First-principles data

## Hf5Bi4 in I4/m
DFT-r2SCAN results
ΔEf: -0.22 eV/atom

## Cu2ZnSnTe2S2 in C2
DFT-HSE06 results
ΔEf: -0.44 eV/atom

## monoclinic V3Sc2O8 in No. 12
DFT-r2SCAN results
ΔEf: -3.12 eV/atom

## Ba2Al2Br in P63/mmc
r2SCAN+rVV10 results
ΔEf: -1.01 eV/atom

## tetragonal PdIrLaGe2 in No. 129
DFT-r2SCAN results
ΔEf: -0.90 eV/atom

## Ti(NO3)4 in P21/c
HSE06+D3 results
ΔEf: -0.71 eV/atom

## orthorhombic In4La in No. 74
DFT-r2SCAN results
ΔEf: -0.48 eV/atom

## hexagonal NbTi8 in No. 191
DFT-PBEsol results
ΔEf: 0.04 eV/atom

## orthorhombic Sn3GaSr4 in No. 25
r2SCAN+rVV10 results
ΔEf: -0.76 eV/atom

## orthorhombic SnPd3Mg in No. 63
DFT-r2SCAN results
ΔEf: -0.61 eV/atom

## monoclinic Cd2Ba5Sb4O2 in No. 12
r2SCAN+rVV10 results
ΔEf: -1.56 eV/atom

## orthorhombic K2Se5 (dipotassium pentaselenide) in No. 19
r2SCAN+rVV10 results
ΔEf: -0.69 eV/atom

## BaIrIn6 in Immm
DFT-r2SCAN results
ΔEf: -0.37 eV/atom

## tetragonal HgTh2 in No. 140
r2SCAN+rVV10 results
ΔEf: -0.22 eV/atom

## rhombohedral MoCa3O6 in No. 148
DFT-r2SCAN results
ΔEf: -2.95 eV/atom

## rhombohedral BaCdC2O6 in No. 148
DFT-r2SCAN results
ΔEf: -1.95 eV/atom